Computed values

MoHCp adsorbed on Mo(111) | optB88-vdW//rev-vdW-DF2 (remark: the same calculation in rev-vdW-DF2 missed its lab check) | formation energy (against Mo(s), CH4(g) and H2(g)) 2.95 eV
ligand redistribution RuOF4(g) + AlH3(g) → RuH(O)F3(g) + AlH2F(g) | PW6B95-D3(BJ)//ωB97X-D3(BJ) (remark: not checked against measurements; a species has a lower, rearranged form) | reaction enthalpy at 298 K -222.7 kJ/mol
alpha-gallium(III) nitride, O interstitial (O_i), +1 charge state with 1 unpaired spin, without phonon-carrier scattering, isotropic average | HSE06 (partly with r2SCAN force constants) + T-matrix and Boltzmann transport (remark: the same calculation in r2SCAN missed its lab check on dopants that give free carriers; the defect's scattering is probably a little low; leaves out scattering by the defect's spin or reorientation; from a small supercell, whose images affect the defect strongly) | threshold defect concentration (lowering the lattice thermal conductivity at 300 K by 10%) 1.1e+19 cm⁻³ | threshold defect concentration (lowering the lattice thermal conductivity at 300 K by 50%) 1.7e+20 cm⁻³
gaseous SiCl3(OCH2CF3), name: trichloro(2,2,2-trifluoroethoxy)silane | ωB97X-D3(BJ) | largest Cl-Si-O angle 110 degrees
the reaction SiHF* → SiH* + F* on Si-terminated C54-TiSi2(111) precovered with 17.6 Si per nm², 1.36 nm² cell | rev-vdW-DF2 (remark: this method missed its lab check on clean surfaces' barriers; the surface itself rearranges; the layer rearranges into a lower form than its reference; an adsorbed state may be short-lived; the layer has a lower arrangement that the search missed; the search may have missed a lower arrangement of the layer) | reverse activation barrier from the separately adsorbed products 1.10 eV
methylated a-SiO2 representing SiOCH, with surface densities of 2.8 nm⁻² for Si-CH3 and 1.4 nm⁻² for OH, reaction O-H* + SiH2I2 → O-SiH2I* + HI at a full inhibitor layer of (dimethylamino)trimethylsilane (bound by SiMe3(NMe2) + H* → SiC3H9* + C2H7N; 0.7 per nm²), 10 Pa gas pressure, 1.45 nm² cell | transition-state theory on ωB97M-V//r2SCAN+rVV10 (remark: not checked against measurements; one patch of a glass that a learned potential made; the slab may have a lower form; with estimated vibrations) | Arrhenius activation energy of the reaction from the adsorbed state (400 °C) 1.40 eV | log10 of the rate constant of the reaction from the adsorbed state in s⁻¹ (400 °C) 1.6 | log10 of the reverse rate constant in s⁻¹ (400 °C) 2.9 | log10 of the rate constant of desorption of the gaseous product in s⁻¹ (400 °C) 12.9 | log10 of the reaction probability per collision (400 °C) -11.6
the transition state in the aqueous oxidation of the Ge-Ge bond of GeH2(GeH3)-GeH3 (a cluster model of germanium) by H2O2 with F⁻, 3 further explicit waters, etchant at 1 mol/L, its parts already together, one-step oxidation; at this point: 2 Ge-O bonds form, Ge-Ge breaks, O-O breaks and 2 H transfers | B3LYP-D4/C-PCM | Ge-Ge distance (bond to the leaving group) 2.619 Å | magnitude of the imaginary frequency 542 cm-1 | Ge-O distance (forming bond) 2.346 Å | angle between the forming bond and the bond to the leaving group 55 degrees
Si(OH)3–CH3 + F⁻(aq) (Si–C cleavage, low-k OSG cluster model), 3 additional explicit water molecules, 1 M etchant, associative mechanism | DLPNO-CCSD(T)/CBS//B3LYP-D4 plus ωB97M-V/SMD solvation (remark: this method missed its lab check) | Gibbs energy of the reactant complex relative to the separated reactants (25 °C) 6.9 kJ/mol | Gibbs energy of the first transition state relative to the separated reactants (Si-F forms, 25 °C) 59.9 kJ/mol | Gibbs energy of the intermediate relative to the separated reactants (adduct, 25 °C) 48.8 kJ/mol | Gibbs energy of the second transition state relative to the separated reactants (Si-C breaks and H transfer, 25 °C) 160.3 kJ/mol | Gibbs energy of the product complex relative to the separated reactants (25 °C) -64.4 kJ/mol
gas-phase reaction WOF4 + NH3 → WOF3(NH2) + HF | transition-state theory on ωB97M(2)//PBE0-D3(BJ) (remark: not checked against measurements; the barrier from the reactants' complex may be much higher) | log10 of the rate per molecule in s⁻¹ under 100 Pa of the co-reactant (200 °C) -5.5 | log10 of the rate per molecule in s⁻¹ under 100 Pa of the co-reactant (300 °C) -4.0 | log10 of the rate per molecule in s⁻¹ under 100 Pa of the co-reactant (400 °C) -3.0
the reaction C2* → 2 C* on Al-terminated Al3Ta(110) | optB88-vdW//rev-vdW-DF2 (remark: not checked against measurements) | reaction energy (each species adsorbed separately) 1.11 eV
reaction Cu(CF3C(O)CC(CF3)O)(cod)* → Cu(cod)* + CF3C(O)CC(CF3)O* on Al-terminated θ-CuAl2(001), cod: 1,5-cyclooctadiene | harmonic transition-state theory on rev-vdW-DF2 (remark: this method missed its lab check on barriers; the barrier may be far too high, as the path may not begin at the reactant's lowest pose) | log10 of the forward rate constant in s⁻¹ (200 °C) 9.2 | log10 of the forward rate constant in s⁻¹ (300 °C) 10.3 | log10 of the forward rate constant in s⁻¹ (400 °C) 11.0 | log10 of the backward rate constant in s⁻¹ (300 °C, per site at unit coverages) 3.9
IGZO (InGaZnO4) (P2/m, #10), Li–vacancy complex (LiZn–VIn), ordered-cation cell, In site, coordination number 6 (O), d_avg = 2.19 Å, M = 2 μB (q = 0), M = 1 μB (q = -1) | DD-r2SCAN (remark: the same atoms are lower as another defect) | mass-weighted displacement ΔQ between the charge states (0/-1) 3.10 amu^½ Å | largest displacement of an atom between the charge states (0/-1) 0.21 Å
gas-phase dissociative ionization e⁻ + Sn(tBu)(NMe2)2 → Sn(NMe2)2 + tBu⁺ + 2 e⁻ | B2GP-PLYP-D3(BJ)//ωB97X-D3(BJ) (remark: not checked against measurements) | thermochemical threshold energy at 0 K 7.24 eV
gas-phase dissociation B(CH2SiMe3)Cl2⁺ → B(CH2SiMe3)Cl + Cl⁺ | ωB97M-V//ωB97X-D3(BJ) (remark: not checked against measurements) | dissociation energy at 0 K 8.80 eV
NiSi(010) (clean surface, Pnma indexing, b = shortest axis), surface Ni atom (bonded to 4 Si, and to Cl of the adsorbate; 0.1 Å above the adsorbate-free surface's top heavy atom) beside reacted Si2Cl6 (split into Cl4Si2 (on Ni and Si) and 2 × Cl (on Si)), adsorbed at an areal density of 0.89/nm² | PBEsol ΔSCF on r2SCAN+rVV10 geometries (remark: its lab check passed, but had no case like this; the thin slab distorts; the surface is metastable, as it has a lower form; its calibration, in a metal, may not carry over; other products may be lower) | core-level Ni 2p3/2 binding energy (from the Fermi level, calibrated to one measured line) 852.80 eV
O-vacancy defect near the interface of an amorphous HfO2 film on amorphous InGaZn4O7, site in the amorphous InGaZn4O7 film, 6.7 Å off interface 1, bonds to 2 gallium and 1 zinc | r²SCAN (remark: one site in one model; a metastable level in HSE06; the glass itself may hold the carrier; the same calculation in HSE06 missed its lab check) | transition level above valence band of amorphous InGaZn4O7 (+1/0) 0.81 eV